Simulation summary

PBEsol ΔSCF on r2SCAN+rVV10 geometries predicts that an N atom (bonded to 2 C and Ga; accepting an H bond from O; one of 3 alike) of intact adsorbed Ga(NMe2)3 on hydroxylated α-Al2O3(0001) slab carrying 15.3 bridging OH groups per square nanometer of surface (coverage 0.73 × 10¹⁴ cm⁻²) (remark: not checked against measurements) has a core-level N 1s binding-energy shift (relative to N bonded to 2 C and Ga in gaseous Ga(NMe2)3) of -1.24 eV.
HSE06 ΔSCF on r2SCAN+rVV10 geometries predicts that an N atom (bonded to 2 C and Ta, and to Si of the surface) of intact adsorbed Ta(NMe2)5 on Si(100)-(2×1), with one F on each dimer atom (coverage 0.85 per nm²) (remark: not checked against measurements; at best metastable, as a reacted form is lower) has a N 1s binding energy shift with respect to N bonded to 2 C and Ta in gaseous pentakis(dimethylamido)tantalum, average of 5 such atoms of 2.29 eV.
PBEsol ΔSCF on r2SCAN+rVV10 geometries predicts that an N atom (in C6H18N3Sn; bonded to 2 C and Sn) of the adsorbed product of the step O-H* + Sn(NMe2)4 → O-Sn(NMe2)3* + HNMe2 on hydroxylated monoclinic HfO2(-111), with 2.3 terminal OH, 2.3 bridging OH and 2.3 H2O per nm² (coverage 0.76 per nm²) (remark: not checked against measurements; the product may have lower forms) has a shift in N 1s binding energy from that of N bonded to 2 C and Sn in tetrakis(dimethylamido)tin(IV) vapour of -1.03 eV.
HSE06 ΔSCF on r2SCAN geometries gives the Si_Al–Hf_Al complex in aluminium nitride (charge 0, atom: N with 1 Si at 1.83 Å, 2 Al at 1.85 to 1.87 Å and 1 Hf at 2.10 Å, 1.8 Å from the defect) (remark: such values missed their lab check) a N 1s core-level shift (CLS) referenced to the ideal bulk crystal of -0.23 eV.
PBEsol ΔSCF on r2SCAN+rVV10 geometries predicts that an N atom (in C8H24N4Ta; bonded to 2 C and Ta; accepting an H bond from O; one of 4 alike) of reacted Ta(NMe2)5 (split into C8H24N4Ta (on O) and C2H6N (on Si)) on dehydrated a-SiO2 (strained, exposed Si sites, 1.4 free OH nm⁻²) (coverage 0.69 × 10¹⁴ cm⁻²) (remark: not checked against measurements; one small patch, and a learned potential made the glass; the surface is metastable, as it has a lower form; other products may be lower) has a N 1s binding energy shift with respect to N bonded to 2 C and Ta in gaseous pentakis(dimethylamido)tantalum, average of 5 such atoms of 0.57 eV.
PBEsol ΔSCF on r2SCAN+rVV10 geometries predicts that an N atom (bonded to N and C, and to Ge of the surface) of intact adsorbed benzotriazole on adsorbate-free Ge(100) with buckled Ge-Ge dimers in a p(2×2) arrangement (coverage 0.78 × 10¹⁴ cm⁻²) (remark: not checked against measurements; less sure, as electrons probably drifted into a level that the hole pulls down) has a core-level N 1s binding-energy shift (relative to N bonded to N and C in gaseous benzotriazole) of 0.45 eV.
r2SCAN ΔSCF predicts that the O_N–Cd_Ga complex in gallium mononitride (charge 0, atom: N with 3 Ga at 1.89 to 1.90 Å and 1 Cd at 2.16 Å, 2.2 Å from the defect) (remark: such values missed their lab check) has a N 1s core-level shift (CLS) referenced to the ideal bulk crystal of -0.59 eV, a N 1s initial-state CLS vs. defect-free bulk of -0.55 eV and a screening contribution to the N 1s binding-energy shift with respect to the pristine crystal of -0.04 eV.
PBEsol ΔSCF on HSE06 geometries gives an N atom (bonded to 3 Si at 1.72 to 1.79 Å; 3.2 Å from the defect's centre; 0.9 Å into the amorphous SiO2 from the interface) at an N vacancy with added Cl (charge +2; 1.9 Å into the amorphous SiO2 from the interface) in a stack of SiO2 on Si3N4 (remark: atoms' shifts narrowly missed their lab check; one small model of the interface; atoms move off their sites) a N 1s core-level shift relative to the same atom in the defect-free structure of 1.75 eV, an initial-state part of the defect-induced N 1s BE shift (same atom, with vs. without the defect) of 1.85 eV and a final-state relaxation contribution to the N 1s BE shift vs. the same atom with no defect of -0.10 eV.